Simulation summary

Formula  Symmetry  Theory  Remark  Result
Zr2TiNbN4  C2/m  PET-MAD-S 1.6 (machine-learned potential)  -  lowest zone-centre optic mode frequency (negative when imaginary) -71.61 cm-1
AlB3N2P2  Cm  PET-OMAD-S+D3(BJ) (machine-learned potential)  -  lowest zone-centre optic mode frequency (negative when imaginary) 141.1 cm-1
FeCoNi  Imm2  SevenNet-0 (machine-learned potential)  -  lowest zone-centre optic mode frequency (negative when imaginary) 141.1 cm-1
Pd5PtGe3  Amm2  MACE-MPA-0 (machine-learned potential)  -  lowest zone-centre optic mode frequency (negative when imaginary) 53.35 cm-1
CoCu4  C2/m  EAM (force field)  -  lowest zone-centre optic mode frequency (negative when imaginary) 125.6 cm-1
zinc metasilicate (ZnSiO3)  C2/m  MACE-MPA-0 (machine-learned potential)  -  lowest zone-centre optic mode frequency (negative when imaginary) 100.8 cm-1
PtNiGeSi  Pmn21  MACE-MPA-0 (machine-learned potential)  -  lowest zone-centre optic mode frequency (negative when imaginary) 64.37 cm-1
Pb2SnSe2Te  Imm2  GGA-PBEsol  -  lowest zone-centre optic mode frequency (negative when imaginary) -50.20 cm-1
TiNbCN  P4/mmm  GGA-PBEsol  -  lowest zone-centre optic mode frequency (negative when imaginary) 236.6 cm-1
Cu2PBr  R3m  PET-MAD-S 1.6 (machine-learned potential)  -  lowest zone-centre optic mode frequency (negative when imaginary) 56.77 cm-1
InGaSeTe  C2  GGA-PBE  -  lowest zone-centre optic mode frequency (negative when imaginary) -37.45 cm-1
MgHg4S5  R3m  GGA-PBE  -  lowest zone-centre optic mode frequency (negative when imaginary) 20.06 cm-1
YNbSi4  Amm2  PET-OMAD-S (machine-learned potential)  -  lowest zone-centre optic mode frequency (negative when imaginary) 150.1 cm-1
InGaSSe  R3m  PET-MAD-S 1.6+D3(BJ) (machine-learned potential)  -  lowest zone-centre optic mode frequency (negative when imaginary) 53.54 cm-1
TiCu  P-6m2  EAM (force field)  doubtful: it relaxed to a cell whose proportions differ from the given one's by over 8%  lowest zone-centre optic mode frequency (negative when imaginary) 116.9 cm-1
Ta2W2Mo  I4mm  PET-MAD-S 1.6 (machine-learned potential)  -  lowest zone-centre optic mode frequency (negative when imaginary) 88.53 cm-1
ScInO3  R-3  SevenNet-l3i5+D3(BJ) (machine-learned potential)  -  lowest zone-centre optic mode frequency (negative when imaginary) 135.4 cm-1
ordered Mg0.8Cd0.2S  I-4m2  GGA-PBEsol  -  lowest zone-centre optic mode frequency (negative when imaginary) 52.51 cm-1; relative permittivity ε_r (electronic contribution, averaged over directions) 4.468; static refractive index n(0) averaged over directions 2.114; refractive index difference n_e − n_o -0.012
YScInN3  I4mm  SevenNet-l3i5 (machine-learned potential)  -  lowest zone-centre optic mode frequency (negative when imaginary) 114.6 cm-1
Ta5NbC6  C2/m  SevenNet-0 (machine-learned potential)  -  lowest zone-centre optic mode frequency (negative when imaginary) 67.60 cm-1
ordered WGe0.5Si1.5  Amm2  PET-OMAD-S (machine-learned potential)  -  lowest zone-centre optic mode frequency (negative when imaginary) 145.4 cm-1
Cd5S3Te2  I-4m2  PET-OMat-S (machine-learned potential)  -  lowest zone-centre optic mode frequency (negative when imaginary) 29.71 cm-1
MoSeTe  R3m  DFT-LDA  -  lowest zone-centre optic mode frequency (negative when imaginary) 141.4 cm-1
CoAgAl2  P4/mmm  PET-OMat-S (machine-learned potential)  -  lowest zone-centre optic mode frequency (negative when imaginary) 81.24 cm-1
ordered RuGe0.5Si0.5  Pmn21  PET-OMAD-S (machine-learned potential)  -  lowest zone-centre optic mode frequency (negative when imaginary) 121.2 cm-1
CoPd2Ni2  I4mm  EAM (force field)  -  lowest zone-centre optic mode frequency (negative when imaginary) 90.52 cm-1
Cu2MnSn  Cmcm  MACE-MPA-0 (machine-learned potential)  -  lowest zone-centre optic mode frequency (negative when imaginary) 72.54 cm-1
Nb3V  Pmma  GGA-PBEsol  -  lowest zone-centre optic mode frequency (negative when imaginary) 72.87 cm-1
CoCu  Pmmn  PET-OMat-S (machine-learned potential)  -  lowest zone-centre optic mode frequency (negative when imaginary) 131.1 cm-1
KMnS2  C2/c  SevenNet-0 (machine-learned potential)  -  lowest zone-centre optic mode frequency (negative when imaginary) 32.11 cm-1
RuRhAl2  P4/mmm  GGA-PBE  -  lowest zone-centre optic mode frequency (negative when imaginary) 93.73 cm-1
MgTaNbO6  P42nm  MACE-MPA-0+D3(BJ) (machine-learned potential)  -  lowest zone-centre optic mode frequency (negative when imaginary) -44.92 cm-1